Calculated properties

| Compound | Space group | System | Method | Remark | Result |
|---|---|---|---|---|---|
| monoclinic CrTi2HfN4 | Cm | - | WC | - | average DOS within approximately ±0.4 eV of the Fermi level 0.303 states/eV per atom; spin polarisation of the electronic states near the Fermi level -27.03 %; largest on-site spin moment 1.225 μB |
| orthorhombic Zr4C3S | Cmmm | - | r2SCAN | - | average DOS within approximately ±0.4 eV of the Fermi level 0.271 states/eV per atom |
| tetragonal ordered ScHf0.5Ti0.5RuCo | P4mm | (1,1) superlattice | TM | - | average DOS within approximately ±0.4 eV of the Fermi level 0.399 states/eV per atom; spin polarisation of the electronic states near the Fermi level 30.46 %; largest on-site spin moment 0.832 μB |
| tetragonal SrGeN | P4/nmm | - | r2SCAN | - | average DOS within approximately ±0.4 eV of the Fermi level 0.186 states/eV per atom; Voigt–Reuss–Hill shear modulus 28.05 GPa; Hill-averaged Young's modulus 74.22 GPa; elastic stiffness constant C11 95.53 GPa; elastic stiffness constant C12 53.89 GPa; elastic stiffness constant C13 27.99 GPa |
| Ta3Ti3WIr5 | Cmmm | 2 + 2 superlattice | r2SCAN | - | average DOS within approximately ±0.4 eV of the Fermi level 0.675 states/eV per atom |
| Hf3Ti3Au2 | Pmmm | 1 + 1 superlattice | SCAN | - | average DOS within approximately ±0.4 eV of the Fermi level 0.895 states/eV per atom |
| orthorhombic CuNiAlB2 | Cmmm | (1,1) superlattice | PBEsol | - | average DOS within approximately ±0.4 eV of the Fermi level 0.309 states/eV per atom |
| trigonal CuPdAu2Ni2Sn4 | P3m1 | (1,1) superlattice | PBEsol | - | average DOS within approximately ±0.4 eV of the Fermi level 0.345 states/eV per atom |
| monoclinic Ta4ReWMnCr | Pm | (2,2) superlattice | PBEsol | - | average DOS within approximately ±0.4 eV of the Fermi level 0.586 states/eV per atom |
| PdTeSe | P-3m1 | 4 + 4 superlattice | LDA | - | average DOS within approximately ±0.4 eV of the Fermi level 0.433 states/eV per atom |
| FeNi2 | P-3m1 | - | PBEsol | - | average DOS within approximately ±0.4 eV of the Fermi level 1.123 states/eV per atom; spin polarisation of the electronic states near the Fermi level -39.14 %; largest on-site spin moment 2.436 μB |
| cubic FeCoPt6 | Fm-3m | (1,1) superlattice | r2SCAN | - | average DOS within approximately ±0.4 eV of the Fermi level 0.736 states/eV per atom; spin polarisation of the electronic states near the Fermi level -17.35 %; largest on-site spin moment 3.523 μB; μ_orb of the most magnetic element 0.085 μB |
| LiYbAg2SbP | P3m1 | 1 + 1 superlattice | r2SCAN | doubtful: the average over energy may be far from the value at the Fermi level itself, and can even change the other way | average DOS within approximately ±0.4 eV of the Fermi level 2.044 states/eV per atom |
| rhombohedral Sc4Au2ZnAl | R-3m | - | PBEsol | - | average DOS within approximately ±0.4 eV of the Fermi level 0.904 states/eV per atom |
| orthorhombic ordered Mo0.5W0.5Cr5 | Pmma | (2,2) superlattice | r2SCAN | - | average DOS within approximately ±0.4 eV of the Fermi level 0.675 states/eV per atom |
| orthorhombic Hf2Ta2WRu | Pmm2 | (2,2) superlattice | PBEsol | - | average DOS within approximately ±0.4 eV of the Fermi level 0.910 states/eV per atom |
| NaCl-type cadmium(II) telluride | - | - | PBEsol | - | average DOS within approximately ±0.4 eV of the Fermi level 0.431 states/eV per atom |
| monoclinic Fe2Co2Ni3Pd3 | Pm | (1,1) superlattice | r2SCAN | - | average DOS within approximately ±0.4 eV of the Fermi level 0.885 states/eV per atom; spin polarisation of the electronic states near the Fermi level -69.11 %; largest on-site spin moment 2.999 μB |
| Pt4NiCu3 | P4/mmm | - | r2SCAN | - | average DOS within approximately ±0.4 eV of the Fermi level 0.781 states/eV per atom; spin polarisation of the electronic states near the Fermi level -25.53 %; largest on-site spin moment 1.121 μB; μ_orb of the most magnetic element 0.065 μB |
| IrNi4 | I4/m | - | MS-B86bl | - | average DOS within approximately ±0.4 eV of the Fermi level 1.366 states/eV per atom; spin polarisation of the electronic states near the Fermi level -18.12 %; largest on-site spin moment 0.578 μB |
| monoclinic NiPtAu2Ag4 | Pm | (1,1) superlattice | LDA | - | average DOS within approximately ±0.4 eV of the Fermi level 0.585 states/eV per atom |
| VCrPt2 | P4/mmm | 1 + 1 superlattice | PBEsol+SOC | - | average DOS within approximately ±0.4 eV of the Fermi level 1.051 states/eV per atom; largest on-site spin moment 0.540 μB; maximum absolute local orbital moment 0.007 μB |
| orthorhombic MoWRhCo | Pmmm | (1,1) superlattice | WC | - | average DOS within approximately ±0.4 eV of the Fermi level 0.772 states/eV per atom |
| tetragonal ZrNi2SiGe | P4/mmm | (2,2) superlattice | r2SCAN | - | average DOS within approximately ±0.4 eV of the Fermi level 0.595 states/eV per atom |